Na2TlInS4 (P2/m, #10), neutral Tl vacancy, 32-atom supercell, referenced to the pure elements; HSE (remark: doubtful: it includes the strain energy of another functional's geometry); ΔEf 5.11 eV
UPS (P4/nmm, #129), neutral P antisite on the S site, 24-atom supercell, referenced to the pure elements; HSE (remark: doubtful: it includes the strain energy of another functional's geometry); ΔEf 1.26 eV
WMoAl10 (P312, #149), neutral W antisite on the Al site (site 2 of 5), 36-atom supercell, referenced to the pure elements; BEEF-vdW (remark: doubtful: it includes the strain energy of another functional's geometry); ΔEf 0.92 eV
Sr3Ni4Ge4 (I-43m, #217), neutral Ge antisite on the Ni site, 33-atom supercell, referenced to the pure elements; GGA-PBEsol; ΔEf 0.83 eV
Ti5Ni4P4 (P-1, #2), neutral Ni antisite on the P site, 26-atom supercell, referenced to the pure elements; r²SCAN; ΔEf 2.88 eV
BaPd2SnSb (P4/nmm), neutral Sn vacancy, 30-atom cell, from the pure elements; PET-MAD-S 1.6 (machine-learned potential); ΔEf 1.77 eV
Sn8Ge2S9Se (P1, #1), neutral Sn vacancy (site 5 of 8), 40-atom supercell, referenced to the pure elements; r²SCAN (remark: doubtful: it includes the strain energy of another functional's geometry); ΔEf -0.01 eV
LaYZnAl (F-43m), neutral Al-on-Y antisite, 32-atom cell, from the pure elements; PET-MAD-S 1.6 (machine-learned potential); ΔEf 0.83 eV